## (1 1 0) Ti4MnRh3 surface [#123], 4.2 Å thick layer
PBEsol results
vacuum work function: 4.29 eV

## TaRuRhGe, (100)-oriented film, roughly 8 Å in thickness, outermost Rh sites occupied by Co
PBEsol results
vacuum work function: 4.59 eV

## (1 0 0) CaRuSn surface [#129], 6.8 Å thick layer
r²SCAN+rVV10 results
vacuum work function: 3.67 eV

## Mo3N2 [R-3m], (10-11) surface, 9.8 Å film
r2SCAN results
vacuum work function: 4.46 eV

## (1 1 0) Heusler Rh2NiSn surface, 6.5 Å thick layer
HSE12 results
remark: doubtful
vacuum work function: 4.36 eV

## Co3Ni2Al5, (101) film, about 11 Å thick ({510} on the underlying cubic axes), with Cu for the outermost Al
PBEsol results
vacuum work function: 4.46 eV

## (1 0 0) RuRh2Pt6 surface [#12], 8.2 Å thick layer
HSE06 results
vacuum work function: 5.18 eV

## CaMn2Bi2 [P21/m], (010) surface, 6.1 Å film
PBEsol results
remark: not the ground state
vacuum work function: 3.31 eV

## (1 1 0) ScAu2Al surface [#225], 11.5 Å thick layer
rev-vdW-DF2 results
vacuum work function: 4.23 eV

## (11-20) Mg4Ag3Sn surface [#166], 11.8 Å thick layer
r2SCAN results
vacuum work function: 3.97 eV

## (1 0 0) BaPtSi3 surface [#107], 8.8 Å thick layer
HSE06 results
vacuum work function: 3.64 eV

## (0 0 1) Nb2B3 surface [#63], 6.2 Å thick layer
HSE06 results
vacuum work function: 4.35 eV